1. MnFeSn₄ intermetallic (No. 97): r2SCAN formation energy 0.07 eV atom⁻¹
2. Pt₅InBi intermetallic (No. 123): r2SCAN formation energy -0.27 eV atom⁻¹
3. HfGa intermetallic (No. 57): r2SCAN formation energy -0.57 eV atom⁻¹
4. K2PuI4Cl2 (C2/m): r2SCAN+U formation energy -1.64 eV atom⁻¹